DFT results

## cubic Ga2Ti6C(111) surface [Fm-3m], outermost layer Ti3Ga, subsurface C
r2SCAN meta-GGA results
work function Φ: 4.11 eV

## Heusler TiCo2Ge(100) surface, outermost layer 2 Co, subsurface TiGe
r2SCAN meta-GGA results
work function Φ: 4.11 eV

## cubic Ru4Cu3LaO12(211) surface [Im-3], outermost layer O, subsurface LaRu (out of LaCuRu2), O, O and O
r2SCAN meta-GGA results
work function Φ: 4.18 eV

## cubic Rh6Ti2B(111) surface [Fm-3m], outermost layer TiRh3, subsurface B
r2SCAN meta-GGA results
work function Φ: 5.20 eV

## trigonal Ga2Co3Fe(0001) surface [P-3m1], outermost layer half a plane of Co, subsurface Ga, Co and Ga
r2SCAN meta-GGA results
work function Φ: 4.43 eV

## cubic Laves phase W2Zr(111) surface, outermost layer Zr, subsurface 3 W
r2SCAN meta-GGA results
work function Φ: 2.77 eV

## TmNi4Au [F-43m], (100) surface, ending in 2 Ni over Tm
r2SCAN meta-GGA results
work function Φ: 4.41 eV

## tetragonal Sn7Co5(110) surface [I4mm], outermost layer half a plane of Sn, subsurface Sn
r2SCAN meta-GGA results
work function Φ: 4.35 eV

## AuCu3-type Sn3Y(100) surface [Pm-3m], outermost layer half a plane of Sn, subsurface YSn
r2SCAN meta-GGA results
work function Φ: 4.40 eV

## tetragonal Bi2ZnBa(001) surface [I4/mmm], outermost layer half a plane of Ba, subsurface 2 Bi
r2SCAN+rVV10 results
work function Φ: 2.12 eV

## Cu2CdSnTe2S2 [Fmm2], (001) surface, ending in half a plane of Cu over 2 S
r2SCAN+rVV10 results
work function Φ: 5.12 eV

## monoclinic Sn2Cu2Sr(100) surface [C2/m], outermost layer half a plane of Sr, subsurface Sn
r2SCAN meta-GGA results
work function Φ: 1.89 eV

## Pd2ZrIn [Fm-3m], (100) surface, ending in 2 Pd over ZrIn
r2SCAN meta-GGA results
work function Φ: 4.46 eV

## rhombohedral LiO8(21-31) surface [R-3m], outermost layer half a plane of O, subsurface half a plane of O and 2 O
r2SCAN+rVV10 results
work function Φ: 4.82 eV

## tetragonal InCu2La2(110) surface [P4/mbm], outermost layer Cu, subsurface La2Cu2
r2SCAN meta-GGA results
work function Φ: 3.77 eV

## tetragonal Nb3Si2(110) surface [P4/mbm], outermost layer half a plane of Nb2Si2, subsurface Si
r2SCAN meta-GGA results
work function Φ: 4.44 eV

## Hf4CN3 [Pm-3m], (210) surface, ending in half a plane of Hf2N2 over Hf2CN
r2SCAN meta-GGA results
work function Φ: 2.76 eV

## orthorhombic TiGeSi(010) surface [Fdd2], outermost layer TiGeSi, subsurface TiGeSi
r2SCAN meta-GGA results
work function Φ: 3.78 eV

## V3Co [Pm-3n], (111) surface, ending in half a plane of Co over 3 V
r2SCAN meta-GGA results
work function Φ: 3.89 eV

## orthorhombic Ga3Pt5(010) surface [Cmmm], outermost layer Pt3Ga, subsurface Ga
r2SCAN meta-GGA results
work function Φ: 4.87 eV

## hexagonal Pt2YB(10-10) surface [P6222], outermost layer half a plane of Pt, subsurface YB
r2SCAN meta-GGA results
work function Φ: 4.08 eV

## BaAg3Al2 [Cmcm], (110) surface, ending in half a plane of Ag over Ag
r2SCAN meta-GGA results
work function Φ: 3.23 eV

## tetragonal Ni2La3P2N3(001) surface [I4/mmm], outermost layer LaN, subsurface N
r2SCAN meta-GGA results
work function Φ: 1.80 eV

## pyrite-type MnTe2(210) surface, outermost layer Te, subsurface Te and Mn
r2SCAN+rVV10 results
work function Φ: 5.39 eV